At the LDA level, a (110)-oriented LaScAl₂ surface in P4/mmm (7.5-Å-thick slab) shows a mean density of states in a window of roughly ±0.2 eV centred on EF of 1.148 states/eV per atom.